crystal	symmetry	case	functional	remark	E − E(P1 order, 71% unlike pairs) [meV atom⁻¹]
Ag2SnGeSi2P6	P1, No. 1	P1 site ordering, fraction of unlike pairs = 50%	HSE06 hybrid DFT	doubtful: it includes the strain energy of another functional's geometry	-1.791